Within RPBE, orthorhombic Mg6SnP in Amm2, no. 38 (remark: doubtful) is found to have a density of states N(E) averaged over approximately EF ± 0.2 eV of 0.361 states/eV per atom.
Within PBEsol, orthorhombic AgSn3 in Cmmm, no. 65 (at the lattice parameters of AgIn3) is found to have a density of states N(E) averaged over approximately EF ± 0.2 eV of 0.418 states/eV per atom and a mean magnitude of the group velocity on the Fermi surface of 9.048 10⁵ m/s.
Within PBEsol, rhombohedral ordered Hf0.5Zr0.5Se2 in R-3m, no. 166 (biaxially strained by -1.5% in the (0001) plane) is found to have a density of states N(E) averaged over approximately EF ± 0.2 eV of 0.393 states/eV per atom, a total energy per atom referenced to zero strain of 7.170 meV atom⁻¹ and an average in-plane stress (tensile positive) of -3.583 GPa.
Within PBEsol, hexagonal HfRhGe in P-62m, no. 189 is found to have a density of states N(E) averaged over approximately EF ± 0.2 eV of 0.643 states/eV per atom.
cubic FeCo in Pm-3m, no. 221 (at the lattice parameters of FePd) was studied in LDA (remark: doubtful), where its density of states N(E) averaged over approximately EF ± 0.2 eV equals 0.727 states/eV per atom and its spin polarization near the Fermi level equals -55.32 %.
trigonal PtNbSe2Te2 in P3m1, no. 156 was studied in PBEsol, where its density of states N(E) averaged over approximately EF ± 0.2 eV equals 0.553 states/eV per atom.
BaEuTi2O6 in P4/mmm was studied in revTPSS (remark: doubtful), where its density of states N(E) averaged over approximately EF ± 0.2 eV equals 0.649 states/eV per atom and its spin polarization near the Fermi level equals 72.53 %.
Within PBEsol, Zr2Ir in I4/mcm (+1% biaxial strain in the (001) plane) is found to have a density of states N(E) averaged over approximately EF ± 0.2 eV of 1.230 states/eV per atom, a total energy per atom referenced to zero strain of 3.627 meV atom⁻¹ and an average in-plane stress (tensile positive) of 2.888 GPa.
Within LDA, Hf2TiSe6 in P-3m1 (+2.4% biaxial strain in the (11-20) plane, other dimensions held) (remark: doubtful) is found to have a density of states N(E) averaged over approximately EF ± 0.2 eV of 0.149 states/eV per atom.
Within PBE, CuPt-ordered InSb0.5As0.5 (biaxially strained by -1.2% in the (0001) plane) (remark: doubtful) is found to have a density of states N(E) averaged over approximately EF ± 0.2 eV of 0.028 states/eV per atom.
Within RPBE, trigonal Co5Cu in P-3m1, no. 164 is found to have a density of states N(E) averaged over approximately EF ± 0.2 eV of 1.033 states/eV per atom, a spin polarization near the Fermi level of -69.33 % and a highest spin magnetic moment among all atomic sites of 1.735 μ_B.
Within LDA, rhombohedral ordered Ta0.5Nb0.5 in R-3m, no. 166 is found to have a density of states N(E) averaged over approximately EF ± 0.2 eV of 1.382 states/eV per atom and a mean magnitude of the group velocity on the Fermi surface of 4.768 10⁵ m/s.
Within LDA, TiNbC2 in P4/mmm (at 3 GPa) is found to have a density of states N(E) averaged over approximately EF ± 0.2 eV of 0.323 states/eV per atom and a mean magnitude of the group velocity on the Fermi surface of 6.206 10⁵ m/s.
hexagonal ordered Hf0.5Zr0.5N in P-6m2, no. 187 (biaxially strained by +0.75% in the (10-10) plane) was studied in PBEsol, where its density of states N(E) averaged over approximately EF ± 0.2 eV equals 0.266 states/eV per atom, its total energy per atom referenced to zero strain equals 2.294 meV atom⁻¹ and its average in-plane stress (tensile positive) equals 4.325 GPa.
YP in Fm-3m was studied in rev-vdW-DF2, where its density of states N(E) averaged over approximately EF ± 0.2 eV equals 0.104 states/eV per atom, its polycrystalline shear modulus in the Voigt-Reuss-Hill approximation equals 63.20 GPa, its modulus of elasticity (Hill average) equals 153.6 GPa, its C11 equals 214.9 GPa, its C12 equals 27.11 GPa and its C44 equals 48.24 GPa.
Within PBEsol, NbCd in Pmma (+1% biaxial strain in the (001) plane) is found to have a density of states N(E) averaged over approximately EF ± 0.2 eV of 0.803 states/eV per atom, a mean magnitude of the group velocity on the Fermi surface of 3.706 10⁵ m/s, a total energy per atom referenced to zero strain of 2.525 meV atom⁻¹ and an average in-plane stress (tensile positive) of 2.487 GPa.